{"formula": "silicon (Si)", "case": "C interstitial defect (C_{i}), net spin 0 μB at charge 0 and 1 μB at charge -1", "xc": "DD-r²SCAN", "remark": "such values missed their lab check", "vertical emission energy for radiative electron capture at charge state 0 [eV]": 0.14, "vertical excitation energy from the defect level to the CBM, initial charge state -1 [eV]": 0.37, "vertical emission energy for recombination of a valence band hole with the defect in charge state -1 [eV]": 0.78, "vertical excitation energy from the VBM to the defect level, initial charge state 0 [eV]": 1.01}
{"formula": "an O vacancy with added 2 H near the interface of SiO2 on the polar faces of GaN", "case": "1.4 Å into the amorphous SiO2 from interface 2, the N face, (000-1), of GaN against SiO2", "xc": "r2SCAN", "remark": "one site in one model; a metastable level in HSE06; the passivant doesn't stay bonded at the defect; the defect moves or rebonds away from this site; a nearby site is lower; a lower state of another sort isn't counted; includes a wider rearrangement of the stack; the same calculation in HSE06 missed its lab check", "E_t − E_v (+4/+3), GaN [eV]": 0.52}
{"formula": "Si-centred dangling bond with O₂Si back-bonds near the interface of SiO2 grown on Si(111)", "case": "1.4 Å into the amorphous SiO2 from interface 1, total charge 0, reaction: Si-H + HF → Si-F + H2", "xc": "RPBE", "remark": "one path at one site in one model; the products have a lower arrangement; not checked against measurements", "reverse activation energy [eV]": 1.75, "ΔE = E_final − E_initial [eV]": -0.78}
{"formula": "bare (0001)-oriented β-Si3N4 surface", "case": "surface Si atom (bonded to H and 3 N; 0.2 Å below the adsorbate-free surface's top heavy atom; one of 2 alike) beside reacted Si2H6 (split into SiH2 (on N and Si), H (on Si) and SiH3 (on N and Si)), coverage 0.67 per nm²", "xc": "r²SCAN ΔSCF on r²SCAN+rVV10 geometries", "remark": "its lab check passed, but had no case like this; the surface is metastable, as it has a lower form; other products may be lower", "Si 2p3/2 core-level binding energy (CLBE, from the surface's pre-adsorption vacuum level, aligned to one measured peak) [eV]": 106.92, "Si 2p3/2 CLS relative to the substrate component [eV]": 0.11, "initial-state term of ΔE_B(Si 2p3/2) relative to the substrate line [eV]": -0.01, "Si 2p3/2 final-state shift vs. the substrate line [eV]": 0.12}
{"formula": "rutile titanium dioxide", "sg": "P42/mnm", "case": "Re-on-Ti substitution (ReTi)", "xc": "r2SCAN", "nearest-neighbour Re–O distance, charge state +1 [Å]": 1.94, "off-centre displacement of the Re atom at charge +1 [Å]": 0.00, "nearest-neighbour Re–O distance, charge state 0 [Å]": 2.00, "off-centre displacement of the Re atom at charge 0 [Å]": 0.00, "nearest-neighbour Re–O distance, charge state -1 [Å]": 1.99, "off-centre displacement of the Re atom at charge -1 [Å]": 0.01}
{"formula": "surface reaction MoOCl4_ads → MoCl4_ads + O_ads on Mo(110) with 5.3 × 10¹⁴ cm⁻² of preadsorbed CO", "case": "1.12 nm² cell", "xc": "rev-vdW-DF2", "remark": "the saddle has no imaginary mode on a rigid slab; the layer rearranges into a higher form than its reference, and a lower one may exist; further bonds break past the saddle", "d(Mo–O) at the transition state for the bond being cleaved [Å]": 2.69, "net charge on the adsorbate at the saddle point (Bader partitioning) [e]": -2.06, "zero-point energy correction to the forward activation energy [eV]": 0.00}
{"formula": "α-cristobalite SiO2(101) with 4.9 NH2 per nm²", "case": "O atom (in C4H10AlO; bonded to C and Al; accepting an H bond from N) of the adsorbed product of the step N-H* + AlMe2(OiPr) → N-AlMe(OiPr)* + CH4, coverage 0.61 per nm²", "xc": "r²SCAN on r²SCAN+rVV10 geometries", "remark": "one of several forms of this termination; the surface is metastable, as it has a lower form; the product may have lower forms", "ground-state partial charge on O from Bader analysis [e]": -1.38, "O Bader charge (core-hole state, incl. hole charge) [e]": -0.78, "extra electrons in the adsorbate's Bader volumes with the core hole relative to the ground state (overestimate of charge transfer)": 0.12}
{"formula": "Ru(0001)-(2×2) with 0.25 ML of O in hcp sites", "case": "C atom (bonded to H and 2 C, and to O of the surface) of intact adsorbed CpH, coverage 0.99 per nm²", "xc": "r²SCAN on r²SCAN+rVV10 geometries", "remark": "a bond of the surface opens", "ground-state partial charge on C from Bader analysis [e]": 0.50, "C Bader charge (core-hole state, incl. hole charge) [e]": -0.55, "extra electrons in the adsorbate's Bader volumes with the core hole relative to the ground state (overestimate of charge transfer)": 1.01}
{"formula": "O vacancy in the vicinity of the a-In2O3/a-HfO2 interface", "case": "5.0 Å into the amorphous In2O3 from interface 1, at a site bonded to 4 In", "xc": "HSE06", "remark": "one site in one model; shallow levels aren't counted; the defect moves or rebonds away from this site; a lower structure may be missing", "stable charge state q for any E_F in the a-In2O3 gap [e]": 2}
{"formula": "surface Cl-transfer reaction between Al(N(CH3)2)3* and CuCl* yielding Al(N(CH3)2)3Cl* and Cu* on Al/Cu-terminated η2-CuAl(001) (b < c < a)", "xc": "rev-vdW-DF2", "remark": "this method missed its lab check", "E_a relative to separately adsorbed reactants [eV]": 1.03}
{"formula": "aqueous cleavage of the Si-Sb bond of Si(OH)3-SbH2 (a cluster model of antimony-doped silicon) by F⁻", "case": "3 further explicit waters, etchant at 1 mol/L, associative path", "xc": "DLPNO-CCSD(T)/CBS//B3LYP-D4 plus ωB97M-V/SMD solvation", "remark": "this method missed its lab check; no saddle was found, so a constrained structure stands in for it", "relative free energy of TS2 at 25 °C (Si-Sb cleavage, separated reactants taken as zero) [kJ/mol]": 13.9}
{"formula": "reaction Rh(acac)(cod)* → Rh(acac)* + cod* on Rh(211) precovered with 7.9 O per nm²", "case": "1.78 nm² cell, acac: acetylacetonate, cod: 1,5-cyclooctadiene", "xc": "harmonic transition-state theory on optB88-vdW//rev-vdW-DF2", "remark": "the same calculation in rev-vdW-DF2 missed its lab check on clean surfaces' barriers; the surface itself rearranges; any barrier to entering the layer is left out; DFT didn't follow the whole path; may be too fast, as any rise to the separated fragments isn't counted", "log10 of the reactive sticking coefficient at 300 °C, neglecting site blocking by the layer": -0.1}
{"formula": "monoclinic hafnium oxide", "case": "S-Ca pair (SO–CaHf), charge -2, on the O site with 3 Hf at 2.04 to 2.14 Å", "xc": "r2SCAN", "remark": "such values missed their lab check", "O 1s E_B(defective) − E_B(pristine), initial state only, single atom, 3rd highest value of 3 kinds of site at 2.3 Å from the defect centre [eV]": -0.90, "initial-state O 1s core-level binding energy shift relative to the pristine crystal for an atom 2.3 Å from the defect center (2nd highest value among 3 inequivalent site types at that distance) [eV]": -0.83, "O 1s binding energy shift from the defect-free crystal in the initial-state approximation, for one atom 2.3 Å from the defect centre (highest value of 3 site types at this distance) [eV]": -0.75, "initial-state chemical shift of the oxygen 1s binding energy for one atom 2.7 Å from the centre of the defect, referenced to the perfect lattice [eV]": -0.95, "initial-state chemical shift of the oxygen 1s binding energy for one atom 3.0 Å from the centre of the defect, referenced to the perfect lattice [eV]": -0.54, "initial-state ΔE_B(O 1s), defective minus perfect crystal, for a single atom 3.4 Å from the defect centre (lower signed value of 2 site types there) [eV]": -0.78}
{"formula": "alpha-alumina", "case": "Ga-C pair (GaAl–CO), in its lowest form at each charge", "xc": "DD-r²SCAN", "remark": "the supercell may bias an open shell's anisotropy; not checked against measurements", "strain derivative of the formation energy in charge state 0 under tensile biaxial strain in the (001) plane [meV/%]": -182, "strain derivative of the defect formation energy for uniaxial stress along [100] (tensile strain positive), charge state 0, minimum over defect orientations [meV/%]": -82, "dE_f/dε for uniaxial stress ∥ [100] (ε > 0 in tension, q = 0, max. over orientations) [meV/%]": -44}
{"formula": "a single Ni adatom on Al(111) under 1.5% of biaxial compression", "xc": "RPBE", "remark": "not checked against measurements", "adatom migration barrier for hopping in the most favourable direction [eV]": 0.051, "exchange diffusion barrier with a surface atom [eV]": 0.456}
{"formula": "Si diffusion along the Σ7 (321)[-111] symmetric tilt grain boundary in bcc W", "xc": "PBEsol", "remark": "the same calculation in r2SCAN missed its lab check", "substitutional silicon energy relative to the most stable silicon state there [eV]": 0.00, "energy of the Si_W–V_W pair relative to the most stable Si state there [eV]": 1.69, "energy of the Si interstitial/interstitialcy relative to the lowest-energy Si configuration there [eV]": 0.49}
{"formula": "bare AlN(10-10)", "case": "band of the Al-N stretch of N bonded to Al and two C (mixed with the symmetric N-C stretch of CH3 bonded to N; one mode per cell) at the reacting site after the step SiMe3(NMe2) → SiMe3* + NMe2*, 0.9 nm² cell", "xc": "rev-vdW-DF2", "remark": "not checked against measurements; the product may have lower forms", "IR band intensity per simulation cell (electric field along the surface normal) [km/mol]": 3.4}
{"formula": "amorphous In-Ga oxide (In:Ga = 2:1)", "case": "Ga atom (with a share of the trapped electrons; neighbours O at 1.88, 1.90 and 1.94 Å; nearest metal Ga at 2.55 Å; 1.68 Å from the defect) at an O vacancy (charge 0; the missing O was bonded to 2 In and 2 Ga; nearest metals Ga at 1.6 Å, Ga at 1.7 Å, In at 2.6 Å, In at 2.8 Å and Ga at 3.4 Å)", "xc": "r2SCAN", "remark": "not checked against measurements; a learned potential made the glass; includes a lasting rearrangement of the glass; with the core hole its sign may differ", "Ga 1s BE shift (initial state only) vs. mean Ga BE of the defect-free film [eV]": 0.45, "initial-state Ga 1s core-level binding energy shift relative to the same atom in the defect-free structure [eV]": -0.04}
{"formula": "amorphous InGaZnO_x (In/Ga/Zn molar ratio 4/2/3)", "case": "nearest metal to an H on metal at an O vacancy holding one H (charge -1; with two electrons trapped on metals)", "xc": "LAK ΔSCF on r²SCAN geometries", "remark": "not checked against measurements; a learned potential made the glass; without the cell's charged background, about 0.2 eV higher per unit of positive charge; some sites may ionize in a larger cell; some sites include a lasting rearrangement of the glass; most sites are probably less stable than at charge +1", "Ga 2p BE shift vs. the defect-free film's Ga mean (average of 8 Ga sites) [eV]": 0.07, "ΔE_B(Ga 2p) relative to the Ga average in the defect-free film (minimum of 8 Ga sites) [eV]": -0.51, "Ga 2p chemical shift with respect to the average Ga 2p binding energy in the defect-free film, highest of 8 sites where that atom is gallium [eV]": 0.27}
{"formula": "amorphous InGaZnO_x (In/Ga/Zn molar ratio 2/3/1)", "case": "O atom (bonded to 2 In and 1 Ga; 3.23 Å from the defect) at an O vacancy holding one H (charge +1; as H on metal; the missing O was bonded to 1 In and 2 Ga; nearest metals Ga at 1.8 Å, In at 1.9 Å, Ga at 2.8 Å, Ga at 3.3 Å and Ga at 3.4 Å)", "xc": "LAK on r²SCAN geometries", "remark": "such values missed their lab check; a learned potential made the glass", "electric quadrupole coupling constant C_Q of the O-17 nucleus [MHz]": 4.72}
{"formula": "dissociation of adsorbed N2H4 to adsorbed NH2NH and H on Ir(111) with 3.1 preadsorbed acetylacetonate ligands per nm²", "case": "1.61 nm² cell, acac: acetylacetonate", "xc": "r²SCAN+rVV10//rev-vdW-DF2", "remark": "the same calculation in rev-vdW-DF2 missed its lab check on clean surfaces' barriers; the layer rearranges into a lower form than its reference; the layer rearranges into a higher form than its reference, and a lower one may exist; the layer has a lower arrangement that the search missed; the barrier may be too high, as the path starts above the reactants' lowest state; the search may have missed a lower arrangement of the layer", "reverse activation energy relative to the separately adsorbed products [eV]": 0.55}
{"formula": "amorphous ternary oxide containing indium and gallium in a mole ratio of 1 to 5", "case": "O atom (bonded to 3 Ga at 1.83 to 1.94 Å), defect-free, quenched sample 8", "xc": "r²SCAN with semicore states", "remark": "such values missed their lab check; a learned potential made the glass", "electric quadrupole coupling constant C_Q of the O-17 nucleus [MHz]": 4.42}
{"formula": "monoclinic zirconia", "case": "Sr-Nb pair (SrZr–NbZr), charge -2, spin 1/2, about C1 symmetry, nucleus: Zr with 7 O at 2.06 to 2.27 Å, 3.41 Å from the atom with the most spin", "xc": "DD-PBE0 on HSE06 geometries", "remark": "hardly checked against measurements for such a metal; the isotropic part is numerically unsure by about 3 MHz; the isotropic part lacks core polarization", "⁹¹Zr Fermi contact term A_iso [MHz]": -9.69}
{"formula": "bare θ-TaN(0001), ending in Ta", "case": "surface Ta atom (bonded to 3 N and H, and to C of the adsorbate; level with the adsorbate-free surface's top heavy atom; one of 2 alike) beside reacted SiMe3Cl (split into C2H6Si (on Ta), CH3 (on Ta) and Cl (on Ta)), coverage 1.12 per nm²", "xc": "PBEsol ΔSCF on r²SCAN+rVV10 geometries", "remark": "its lab check passed, but had no case like this; the surface is metastable, as it has a lower form; other products may be lower", "Ta 4f7/2 CLS relative to the substrate component [eV]": -0.68}
{"formula": "wurtzite ZnO", "sg": "P63mc", "case": "Tc on Zn's site, charge +1, spin 2, about Cs symmetry, nucleus: O with 3 Zn at 1.95 to 2.03 Å and 1 Tc at 2.05 Å, 2.05 Å from the atom with the most spin, mean of 2 alike", "xc": "PBEsol on HSE06 geometries", "isotropic hyperfine parameter a for ¹⁷O [MHz]": -7.75, "axial component of the ¹⁷O hyperfine tensor, (A∥ − A_iso)/2 [MHz]": 1.25, "¹⁷O nuclear quadrupole coupling e²Qq/h [MHz]": 1.12, "integrated spin magnetization in the atom's Voronoi volume [electrons]": 0.161}
{"formula": "monoclinic gallium oxide", "case": "Ca-Al pair (CaGa–AlGa), charge +1, spin 1, on the Ga site with 6 O at a mean 2.00 Å and the Ga site with 6 O at a mean 2.00 Å, about C1 symmetry, nucleus: Ca with 6 O at 2.12 to 2.31 Å, part of the defect, 2.31 Å from the atom with the most spin", "xc": "HSE06", "integrated spin magnetization in the atom's Voronoi volume [electrons]": -0.004, "s-orbital spin population in the atom's PAW sphere [electrons]": -0.002, "N_d↑ − N_d↓ in the atom's PAW sphere [electrons]": -0.004}
{"formula": "amorphous ternary oxide containing indium and zinc in a mole ratio of 1 to 3", "case": "Zn atom (bonded to 4 O; 3.38 Å from the defect) at an O vacancy holding one H (charge -1; as H on metal; the missing O was bonded to 2 In and 1 Zn; nearest metals Zn at 1.9 Å, In at 2.1 Å, In at 2.2 Å, Zn at 2.6 Å and Zn at 2.9 Å)", "xc": "r2SCAN", "remark": "not checked against measurements; a learned potential made the glass; it may ionize in a larger cell; metals trap two of the electrons, and in HSE06 such forms are almost never as stable as charge +1; without the cell's charged background, about 0.2 eV higher per unit of positive charge; with the core hole its sign may differ", "Zn 1s BE shift (initial state only) vs. mean Zn BE of the defect-free film [eV]": 0.29, "initial-state Zn 1s core-level binding energy shift relative to the same atom in the defect-free structure [eV]": 0.10}
{"formula": "HZO (HfZrO4)", "sg": "Pc", "case": "Ta-on-Hf substitution (TaHf), net spin 1 μB at charge -2 and 0 μB at charge -3", "xc": "DD-r²SCAN", "remark": "one charge is never the lowest (negative U); a lower electronic state was found; such values missed their lab check", "vertical excitation energy from the defect level to the CBM, initial charge state -3 [eV]": 1.96}
{"formula": "HfSiO4", "sg": "I41/amd", "case": "Si on Hf's site next to a vacancy of O, charge -2, atom: Si with 3 O at 1.89 to 2.02 Å, part of the defect", "xc": "HSE06 ΔSCF on r²SCAN geometries", "remark": "such values missed their lab check; the frozen core may make Si's shifts 10 to 20% too large", "Si 2p core-level shift relative to the perfect crystal [eV]": -1.46}
{"formula": "4H-silicon carbide", "sg": "P63mc", "case": "defect pair of a vanadium-on-Si substitution and a Cl-on-C substitution, 4H polytype, charge +3, spin 1/2, on the quasi-cubic site of C and the quasi-cubic site of Si, about Cs symmetry, nucleus: V with 4 C at 1.88 to 2.22 Å, 1 Cl at 2.47 Å and 3 Si at 2.57 to 2.62 Å, part of the defect and with the most spin", "xc": "HSE06", "remark": "transition-metal guests' couplings missed their lab check; the orbital term is left out, and may be large", "smallest-magnitude principal value of the ⁵¹V hyperfine tensor [MHz]": -31.0, "A(⁵¹V) principal value (second largest in magnitude) [MHz]": -31.5, "largest-magnitude principal value of the ⁵¹V hyperfine tensor [MHz]": -303, "isotropic hyperfine coupling of vanadium-51 due to core polarisation [MHz]": -237}
{"formula": "an O vacancy with added 2 H near the interface of amorphous Al2O3 on amorphous SiO2", "case": "0.5 Å into the amorphous SiO2 from interface 1", "xc": "HISS", "remark": "one site in one model; the passivant doesn't stay bonded at the defect; includes a wider rearrangement of the stack; an unsure charge correction; the same calculation in HSE06 missed its lab check", "trap energy E_T − E_V for the +4/+2 transition, with respect to the a-Al2O3 valence band [eV]": 2.45}
{"formula": "pristine Co(0001)", "case": "C atom (bonded to 2 O and C, and to Co of the surface) of intact adsorbed CF3COOH, coverage 1.19 per nm²", "xc": "RPBE ΔSCF on r²SCAN+rVV10 geometries", "remark": "its lab check passed, but had no case like this", "BE(C 1s) relative to the Fermi edge with single-line experimental calibration [eV]": 286.43}